Simulation summary

With r2SCAN, we obtain for a Ga atom (bonded to 4 O; 2.98 Å from the defect) at interstitial H (charge +1; as a hydroxyl; nearest metals Ga at 2.5 Å, Zn at 2.7 Å, In at 2.9 Å, Ga at 3.0 Å and In at 3.0 Å) in a-InGaZnO4 (low density, 5.24 g/cc) (remark: not checked against measurements; a learned potential made the glass; without the cell's charged background, about 0.2 eV higher per unit of positive charge; with the core hole its sign may differ) an initial-state Ga 1s core-level binding energy shift relative to the Ga average in the defect-free film of 0.45 eV and a ΔE_B(Ga 1s, initial state) with respect to the same site in the defect-free cell of 0.19 eV.